Computed values

Q: What does optB88-vdW//rev-vdW-DF2 give for the reaction MoCl5* + Al* → MoCl4* + AlCl* on Mo(111) (remark: this method puts whole depositions too far uphill)?
A: The reaction energy (each species adsorbed separately) is -0.40 eV.

Task: estimate the optB88-vdW//rev-vdW-DF2 result for the loss of one H atom from adsorbed CH₃NH₂ to the Ru(101̄1) surface, leaving CH₂NH₂* and H* (remark: not checked against measurements).
Answer: reaction energy (each species adsorbed separately) -0.23 eV